compound & space group & theory & result \\
\hline
La$_3$Mg$_3$TlIn$_2$ & P$\bar{6}$2m, #189 & DFT-r2SCAN & mean Bader basin volume (La) 26.9 Å³; mean Bader basin volume (Mg) 10.9 Å³; mean Bader basin volume (Tl) 53.1 Å³; mean Bader basin volume (In) 45.9 Å³ \\
Sr$_3$Mg$_3$Ga$_8$ & Immm, #71 & DFT-r2SCAN & unscreened plasma energy of free electrons 3.82 eV; least unscreened plasma energy over polarisations 2.85 eV; lowest plasmon 12.60 eV; sunlight absorbed by an opaque piece 39 %; daylight through a 10 nm film 15 %; width of hyperbolic range 0.00 eV \\
ordered Zr$_{0.5}$Ti$_{0.5}$Te$_2$ & C2/m, #12 & r²SCAN+rVV10 & field gradient Vzz (Zr) -4.70 ×10²¹ V/m²; field gradient's asymmetry (Zr) 0.11; quadrupole coupling size (Zr) 20.0 MHz; highest NQR line (Zr) 5.98 MHz; field gradient Vzz (Ti) -2.43 ×10²¹ V/m²; field gradient's asymmetry (Ti) 0.09 \\
C4H8N12O6 & P21/c & r²SCAN+rVV10 & hole mass (at 9° from [10−1]) 1.8 m_e; hole mass (at 11° from [101]) 3.3 m_e; hole mass (along b) 4.4 m_e \\